Calculated properties

When the Si(Ga)–V(Ga) complex in zinc-blende GaP (F-43m) (in its lowest form at each charge) is calculated with r²SCAN (remark: not checked against measurements), the Ω_rel for q = -1 with E_F at the valence-band maximum is -15.4 Å³, the V_rel (q = -1, E_F = CBM) is -12.3 Å³, the lowest (most negative or least positive) strain derivative of the formation energy among defect orientations, (001) biaxial tension, charge state -1, Fermi level at the valence band maximum is 83 meV/%, the upper bound over defect orientations of the formation energy change per unit tensile biaxial strain in the (001) plane, charge -1, Fermi level at VBM is 117 meV/%, the dE_f/dε for uniaxial stress ∥ [110] (ε > 0 in tension, q = -1, E_F = E_VBM, min. over orientations) is 15 meV/% and the max. dE_f/dε over orientations (uniaxial stress ∥ [110], tensile ε > 0, q = -1, E_F = E_VBM) is 84 meV/%.
When the Ni(PF3)4/Al(CH3CH(CH2)CH3)3 thermal ALD process for Ni2Al3 on the Al-terminated Ni2Al3(10-11) surface (doses: 10 Pa for 2 s then 100 Pa for 10 s, with 5 s purges) is calculated with a mean-field microkinetic model on rev-vdW-DF2 (worse than guessing on published processes) (remark: this model missed its lab check; the cycles deposit an excess of the co-reactant's metal, with solid C favoured; the co-reactant alone keeps depositing its own metal), the net Al growth per cycle at 300 °C is 50000 atoms/nm², the net Ni growth per cycle at 300 °C is 0.00 atoms/nm², the net Al growth per cycle at 400 °C is 440000 atoms/nm² and the net Ni growth per cycle at 400 °C is 0.00 atoms/nm².
We ran HSE06 on F(S) in zinc-blende ZnS (F-43m) and found that its d_min(F–Zn), q = +1 is 2.04 angstrom, its displacement of F from the lattice site in charge state +1 is 0.45 angstrom, its d_min(F–Zn), q = -1 is 1.97 angstrom and its displacement of F from the lattice site in charge state -1 is 1.18 angstrom.
When a surface Hf atom (bonded to 6 O, and to N of the adsorbate; 1.0 Å below the adsorbate-free surface's top heavy atom) beside intact adsorbed HfCp(NMe2)3 on hydroxylated monoclinic HfO2(001) surface (7.6 bridging OH/nm²) (coverage 0.95 per nm²) is calculated with HSE06 ΔSCF on r2SCAN+rVV10 geometries (remark: its lab check passed, but had no case like this; partly dissociated, with a bond stretched by over 18%; its calibration, in a metal, may not carry over; at best metastable, as a reacted form is lower; less sure for a transition metal in a compound), the Hf 4f7/2 binding energy (referenced to the vacuum level of the adsorbate-free surface, calibrated to one measured line) is 21.46 eV.
We ran RPBE on rescaled PBEsol geometries on an unsupported Ø 0.48 nm nanowire with [100] axial orientation, made of cubic Ni (Fm-3m) (6 atoms per repeat) and found that its highest atom-resolved magnetic moment is 0.82 Bohr magnetons, its algebraically smallest magnetic moment on any atom (largest moment defined as positive) is 0.80 Bohr magnetons and its net total of the atom-resolved magnetic moments (6-atom cell) is 4.88 Bohr magnetons.
We ran transition-state theory with Eckart tunneling on ωB97M-V//ωB97X-D3(BJ) on the gas-phase protolysis Ru(Me-amd)2(CO)2 + CH3OH → Ru(Me-amd)(CH3O)(CO)2 + HMe-amd (HMe-amd: N,N'-dimethylacetamidine, Me-amd: N,N'-dimethylacetamidinate) (remark: this method missed its lab check on rates) and found that its log10 of the bimolecular rate constant in cm³/(molecule·s) at 100 °C (high-pressure limit) is -23.9, its log10 of the bimolecular rate constant in cm³/(molecule·s) at 200 °C (high-pressure limit) is -20.3, its log10 of the bimolecular rate constant in cm³/(molecule·s) at 300 °C (high-pressure limit) is -18.4 and its log10 of the bimolecular rate constant in cm³/(molecule·s) at 400 °C (high-pressure limit) is -17.7.
We ran HSE06 on r2SCAN+rVV10 geometries on non-polar orthorhombic (Pbcn) HfO2 with Mg on 6.25% of the cation sites and W on 6.25% of the cation sites (stress-free, one quasi-random Hf28Mg2W2O64 cell) (remark: not checked against measurements) and found that its calculated bandgap (counting any defect levels) is 4.30 eV.
We ran r²SCAN on C diffusion along the coincidence interface of Mo(110) with TiN(001) (matched at 12:10 surface cells, rotated by 26.2°, TiN strained by -1.9% and -4.1%) (remark: this method missed its lab check; an idealized interface) and found that its activation enthalpy of diffusion in the [-111] direction, including any defect formation enthalpy is 2.28 eV, its activation enthalpy of diffusion in the [1-12] direction, including any defect formation enthalpy is 2.32 eV, its activation energy difference relative to bulk diffusion, along the easiest direction is 0.96 eV and its ΔQ + E_seg for the direction of lowest activation energy, with ΔQ = Q_gb − Q_bulk is -1.71 eV.
We ran r²SCAN on an O atom (bonded to 3 In; 3.32 Å from the defect) at an O vacancy (charge 0; the missing O was bonded to 4 In; nearest metals In at 1.4 Å, In at 2.0 Å, In at 2.4 Å, In at 2.5 Å and Zn at 3.3 Å) in amorphous In-Zn mixed oxide with a molar In-to-Zn ratio of 1:1 (remark: not checked against measurements; a learned potential made the glass; with the core hole its sign may differ) and found that its initial-state oxygen 1s core-electron binding energy minus its mean value in the film without defects is -0.08 eV and its initial-state ΔBE(O 1s) vs. the same atom without the defect is 0.15 eV.
We ran r²SCAN on K_i in amorphous Zr41Si11N48 (relaxed from the largest voids, mean over sites) (remark: a learned potential made the glass) and found that its Bader charge of K at rest is 0.70 e, its QTAIM atomic volume of K at the equilibrium position is 16.4 Å³, its magnetic moment of K at rest is 0 Bohr magnetons and its distance from K to its nearest neighbor at rest is 2.57 angstrom.
We ran harmonic transition-state theory on rev-vdW-DF2 on the reaction Al(N(CH3)2)(Cp)* → Al(Cp)* + N(CH3)2* on Al-terminated D023-ZrAl3(110) (remark: this method missed its lab check on barriers) and found that its log10 of the forward rate coefficient in s⁻¹ at 200 °C is 5.3, its log10 of the forward rate coefficient in s⁻¹ at 300 °C is 6.8, its log10 of the forward rate coefficient in s⁻¹ at 400 °C is 7.8 and its log10 of the reverse rate constant in s⁻¹ at 300 °C, per site at unit coverages is 5.3.
When wurtzite GaN with Be on 25% of the cation sites and Zr on 25% of the cation sites (stress-free, one quasi-random Ga24Be12Zr12N48 cell, lowest unconstrained path found for polarization reversal in 48 formula units) is calculated with HSE06 on r2SCAN+rVV10 geometries (remark: not checked against measurements), the switching barrier E_b is 59.1 meV per formula unit.